First-principles data

Within r2SCAN, orthorhombic Sn5NbKCs2 (Cmcm, no. 63) is found to have a volume of 40.2 Å³ per atom.

KRh3Te3 (Immm) was studied in r²SCAN+rVV10, where its volume equals 25.6 Å³ per atom.